{"compound": "wurtzite-phase Al0.67Sc0.33N(0001) layer between two molybdenum (110) contacts held at the same potential", "system": "8 cation planes thick, ordered alloy with zigzag chains of the rarer cation, bcc Mo strained to fit the film, abrupt single-domain model, with 1/3 N removed and 1/3 O added for each outermost cation at its top interface, polarized away from the top interface", "method": "RPBE on r²SCAN+rVV10 geometries", "remark": "not checked against measurements", "change in electron barrier height at the top interface relative to the stoichiometric interface [eV]": 0.01}
{"compound": "shorted Hf0.5Zr0.5O2-based FeCAP (Pca21 phase, (111) orientation) with Ir(111) electrodes", "system": "6 cation planes thick, ordered alloy, fcc Ir strained to fit the film, abrupt single-domain model, polarization counted from cubic fluorite, with 1/2 N added for each outermost cation at its top interface, polarized away from the top interface", "method": "LDA on r²SCAN+rVV10 geometries", "remark": "not checked against measurements", "change in electron barrier height at the top interface relative to the stoichiometric interface [eV]": 0.63}